1. Ta2C [P-3m1], Sb migration by the vacancy mechanism, on Ta's site, paired with a vacancy of Ta: r2SCAN magnetic moment of the antimony atom in the minimum-energy configuration 0 μ_B, ground-state relaxation volume 1.7 Å³, nearest antimony-tantalum separation in the lowest-energy state 2.74 Å, nearest antimony-carbon separation in the lowest-energy state 3.00 Å
2. orthorhombic TiSi2 [Cmcm, No. 63], Sb hopping between interstitial positions, a < c < b: r2SCAN magnetic moment of the antimony atom in the minimum-energy configuration 0 μ_B, ground-state relaxation volume 30.8 Å³, nearest antimony-silicon separation in the lowest-energy state 2.60 Å, nearest antimony-titanium separation in the lowest-energy state 2.67 Å